Calculated properties

compound	case	method	remark	solution energy per barium atom from rock-salt BaO, releasing monoclinic HfO2 [eV per Ba]
T-phase (P42/nmc) Hf0.5Zr0.5O2 (101) film with 6 layers of metal ions and vacuum on both sides	3.6 × 3.6 × 5.2 Å indexing cell, Hf,Zr alternating planes, bare, 1 Ba_Hf with 1 V_O per 45 Å² cell, dopants in the sub-surface cation layer	one-shot HSE06 on r2SCAN+rVV10 orbitals and geometries	not checked against measurements; the doped film is only metastable	-0.212